Computed values

crystal	symmetry	method	result
Nb$_2$IrSi$_2$	C2/m, #12	r²SCAN	shortest Ir–Si bond length 2.33 Å; shortest Nb–Si bond length 2.63 Å
monoclinic Rb3Mg2USe6	C2/m, no. 12	r2SCAN+rVV10	normalized first moment of the occupied Se 4p projected density of states about the VBM -1.45 eV
Zr$_4$RuN$_2$	Cmcm, #63	r²SCAN	optical dielectric constant (real part, 633 nm) -1.6; imaginary permittivity ε″ at 633 nm 18
K$_3$Tl$_3$CdF$_8$	R$\bar{3}$m, #166	r²SCAN	K 3p electron count per atom (filled states) 6.0; normalized first moment of the occupied K 3p projected density of states about the VBM -11.05 eV; Tl 6s electron count per atom (filled states) 1.8; normalized first moment of the occupied Tl 6s projected density of states about the VBM -2.40 eV; Tl 6p electron count per atom (filled states) 0.5; normalized first moment of the occupied Tl 6p projected density of states about the VBM -2.65 eV